{"compound": "CPt₄Ta₃", "space_group": "P4mm", "method": "r2SCAN meta-GGA", "calculated E_g [eV]": 0.0}
{"compound": "O₂PbZr₃", "space_group": "C2/m", "method": "r2SCAN+rVV10", "mass density [g/cm^3]": 8.05, "energy relative to competing phases [meV/atom]": 146, "cohesion energy [eV per atom]": 6.43, "electronic density of states at the Fermi level N(E_F) [per eV per atom]": 0.39}
{"compound": "Ca2Mg2Cd2NiO7", "space_group": "R-3m", "method": "r2SCAN meta-GGA", "E_f [eV per atom]": -2.2}
{"compound": "BePdW2O8", "space_group": "P42/m", "system": "(102) surface", "method": "r2SCAN meta-GGA", "remark": "perhaps lowered by a distortion", "γ_surf [J/m²]": 0.5}
{"compound": "CuF₆ScSr", "space_group": "P1", "method": "r2SCAN meta-GGA", "mass density [g/cm^3]": 4.21, "energy relative to competing phases [meV/atom]": 74, "cohesion energy [eV per atom]": 5.22, "electronic density of states at the Fermi level N(E_F) [per eV per atom]": 0.01}
{"compound": "Cu₄O₄V", "space_group": "Immm", "method": "r2SCAN+U", "maximum local magnetic moment [Bohr magnetons]": 0.88, "magnetization [T]": 0.00, "energy advantage of parallel spin alignment over the best alternative arrangement [meV per magnetic atom]": -27}
{"compound": "Co3RhIn4", "space_group": "Im-3m", "system": "(321) surface", "method": "r2SCAN meta-GGA", "γ_surf [J/m²]": 1.3}
{"compound": "As₂Au₂CaSr", "space_group": "Imm2", "method": "r2SCAN meta-GGA", "magnetic moment [μB/atom]": 0.0}
{"compound": "AsBaMg₂Sb", "space_group": "Pnma", "method": "HSE06+D3", "calculated E_g [eV]": 1.3}
{"compound": "F₈TaY", "space_group": "Pc", "method": "r2SCAN+rVV10", "volume [Å³ per atom]": 12}
{"compound": "Co₂Cu₃Y", "space_group": "Pmma", "system": "u: 7.8, j: 0.93, double counting: fixed, bands: r2scan, kelvin: 600", "method": "r2SCAN+DMFT at 600 K with U = 7.8 eV, J = 0.93 eV and a fixed double counting", "relative DMFT spectral weight of the magnetic ions at the poorer gap edge (taken as 0 for no gap or a gap set by a wide band) [%]": 0.00}
{"compound": "As₂CdSe₂Th₅", "space_group": "R3̄m", "method": "r2SCAN+rVV10", "volume [Å³ per atom]": 28}
{"compound": "orthorhombic molybdenum trioxide", "experimental value": "formation enthalpy = -180.3 kcal/mol (orthorhombic MoO3 type, 298 K)", "method": "r2SCAN+rVV10", "E_f [eV per atom]": -2.1}
{"compound": "Dy2PdGeO6", "space_group": "P42/mnm", "method": "r2SCAN meta-GGA", "remark": "4f levels left out", "calculated lowest direct bandgap [eV]": 0.29}
{"compound": "GeSc₂Y", "space_group": "Pnma", "method": "r2SCAN meta-GGA", "remark": "the magnetic order is undecided", "magnetic moment [μB/atom]": 0.0}
{"compound": "Al₃MnRu₂ (112̄0) surface", "space_group": "P3̄m1", "method": "r2SCAN meta-GGA", "vacuum work function [eV]": 4.7}